DFT results

α-cristobalite SiO2(101) with 4.9 single silanols per nm², band of the O-H stretch of OH bonded to Hf (the lower in wavenumber of 2 such; one mode per cell) at the reacting site after the step Hf-O-H* + SiH3(NiPr2) → Hf-O-SiH3* + HNiPr2 (earlier: HfCl4 binds at O-H and loses Cl as HCl, then H2O replaces the grafted group's Cl with OH, releasing HCl (three times)), 1.6 nm² cell; GGA-PBEsol (remark: not checked against measurements; the product may have lower forms); infrared intensity (per cell, field normal to the surface): 19 km/mol
surface dissociation step H2(ad) → 2 H(ad) on molybdenum(110) with a pre-existing hydrogen coverage of 10.7 atoms per nm², 1.12 nm² cell; r²SCAN+rVV10//rev-vdW-DF2 (remark: the same calculation in rev-vdW-DF2 missed its lab check on clean surfaces' barriers; the top lies below the separated reactants or products); reverse activation barrier from the separately adsorbed products: 1.16 eV; energy of the transition state relative to the gas-phase reactant: -0.33 eV; energy of the transition state less that on the clean surface, both relative to the gas: 0.12 eV